DFT results

harmonic transition-state theory on rev-vdW-DF2 run on reaction Ni(tmeda)* → Ni* + tmeda* on Ni(111), tmeda: tetramethylethylenediamine (remark: this method missed its lab check on barriers; DFT didn't follow the whole path) finished: log10 of the forward rate constant in s⁻¹ (200 °C) = -3.5, log10 of the forward rate constant in s⁻¹ (300 °C) = -0.7, log10 of the forward rate constant in s⁻¹ (400 °C) = 1.4, log10 of the backward rate constant in s⁻¹ (300 °C, per site at unit coverages) = 8.6
ωB97M-V//ωB97X-D3(BJ) run on gas-phase reaction TaO(OH)₃⁻ → Ta(OH)₃⁻ + O (remark: not checked against measurements; the ion is at best metastable) finished: dissociation energy at 0 K = 7.78 eV